First-principles data

DFT (r2SCAN) predicts that Pd₅AgTe (space group No. 123) has a colour CIELAB (L*) of 82, a colour CIELAB (a*) of 1, a colour CIELAB (b*) of 2 and a colour CIELAB (C*) of 2.

DFT (r2SCAN) predicts that M'-YbTaO₄ has a gap slope with pressure of 8.9 meV/GPa, a theoretical gap slope with log volume of -1.32 eV, a theoretical least direct gap slope with log volume of -1.24 eV, a log moment slope with log volume of 0.01 and a hydrostatic bulk modulus of 148 GPa.

DFT (r2SCAN) predicts that Sr₃HfRuO₇ (space group No. 107) has a mean spins with what they induce (Ru) of 2.06 μB.

r2SCAN+rVV10 predicts that Rb₂Sc₂HfS₆ (space group No. 12) has a nearest neighbours (Hf–S) of 2.55 Å, a nearest neighbours (Sc–S) of 2.59 Å and a nearest neighbours (Rb–S) of 3.27 Å.

DFT (r2SCAN) gives Sr2PdGa4Ge3 (space group P-4m2) a states at the Fermi level per eV per atom of its element (Sr 4d) of 0.28, a states at the Fermi level per eV per atom of its element (Pd 4d) of 0.17, a states at the Fermi level per eV per atom of its element (Ga 4s) of 0.088, a states at the Fermi level per eV per atom of its element (Ga 4p) of 0.24, a states at the Fermi level per eV per atom of its element (Ge 4s) of 0.068 and a states at the Fermi level per eV per atom of its element (Ge 4p) of 0.14.

DFT (r2SCAN) gives LaYIn₆ (space group No. 123) a volume of 26 Å³/atom.

r2SCAN shifted to the HSE06 gap+SOC gives BiCdSe₂Br (space group No. 62) a refractive index at 589 nm (along a) of 3.66, a refractive index at 589 nm (along b) of 4.92 and a refractive index at 589 nm (along c) of 3.99.

DFT (r2SCAN) predicts that Y₆O₅F₈ (space group No. 14) has a mean Bader charge (Y) of 2.31 e, a mean Bader charge (O) of -1.43 e and a mean Bader charge (F) of -0.84 e.

r2SCAN+rVV10 predicts that Fr₂NaScI₆ (space group No. 225) has a nearest neighbours (Sc–I) of 2.87 Å, a nearest neighbours (Na–I) of 3.08 Å and a nearest neighbours (Fr–I) of 4.21 Å.

DFT (r2SCAN) predicts that Tm2CdGe2 (space group P4/mbm) has an electrons per atom (filled shells, Ge 4p) of 3.2 and a band centre from the Fermi level (filled shells, Ge 4p) of -3.10 eV.

hybrid DFT (HSE06) gives SnMo₆Se₈ Chevrel phase a theoretical band gap of 0.0 eV. Experiment gives it a band gap of 0 eV (PbMo6S8 type, a metal, no gap).

r2SCAN+SOC gives lithiotantite (LiTa₃O₈) a valence spin splitting of 0.00 meV, a valence spin splitting coefficient α of 0.00 eV Å, a conduction spin splitting of 0.00 meV and a conduction spin splitting coefficient α of 0.00 eV Å.